reaction NH* → H* + N* on Al/Cu-terminated θ-CuAl2(101) by rev-vdW-DF2 -> stretched N-H bond length in the TS geometry (bond breaking) 1.63 Å, ν_imag of the transition state (magnitude, slab frozen) 1077 cm⁻¹, net QTAIM charge on the adsorbate in the transition state -2.30 e, ΔZPE‡ (forward) -0.20 eV